V_O + H near the interface of a-Al2O3 on bixbyite In2O3(001), 4.7 Å away from interface 1, within the bixbyite In2O3 by hybrid DFT (HSE06) (remark: one site in one model; a metastable level; the passivant doesn't stay bonded at the defect; this method missed its lab check) => transition level above valence band of bixbyite In2O3 (+2/+1) 1.49 eV